First-principles data

| Formula | Symmetry | Theory | Volume [Å³/atom] |
|---|---|---|---|
| Zn2(NH2)F3 | P21/m | r2SCAN+rVV10 | 10.8 |
| Sb4Te3Se3 | Cm | rev-vdW-DF2 | 30.2 |